Computed values

AlInGaAs3 (space group Cc); MACE-MPA-0 (machine-learned potential); shear modulus (Hill average) 26.69 GPa; Young's modulus (Hill average) 70.04 GPa; highest zone-centre vibration of the computed cell 331.4 cm⁻¹; energy of mixing from In2GaAs3 and Al2GaAs3 in the Imm2 structure 8.286 meV/atom
GaAlAsP (space group I212121); GFN1-xTB (tight binding); shear modulus (Hill average) 33.93 GPa; Young's modulus (Hill average) 86.80 GPa; energy of mixing from GaAlAs2 and GaAlP2 in the P-4m2 structure -26.94 meV/atom; Poisson's ratio (Hill average) 0.279; Vickers hardness (empirical estimate) 5.124 GPa; longitudinal speed of sound in a polycrystal 5.406 km/s